Computed values

Crystal & System & Method & Remark & Absolute energy difference between the two domains [eV] \\
\hline
a vacancy of O at the 180° domain wall on (010) in polar orthorhombic (Pca21) Hf0.5Zr0.5O2 & with the tetragonal pattern kept and the polar layers in register, cations ordered in planes that alternate along c, at -1% biaxial strain across the polar axis, charge 0, defect at (0.25, 0.75, 0.25) of the non-polar parent's cell, 3-fold O site, one defect per 53 Å² of wall & PBEsol on r2SCAN+rVV10 geometries & not checked against measurements & 0.010 \\
an interstitial O at the 180° domain wall on (100) in polar orthorhombic (Pca21) HfO2 & with the tetragonal pattern reversed and the polar layers in register, charge -2, defect at (0, 0, 0.5) of the non-polar parent's cell, one defect per 51 Å² of wall & LDA on r2SCAN+rVV10 geometries & not checked against measurements; the interstitial leaves its cage as the wall passes; the defect changes its form as the wall passes; uncorrected for its images' field, which can attract the wall & 0.001 \\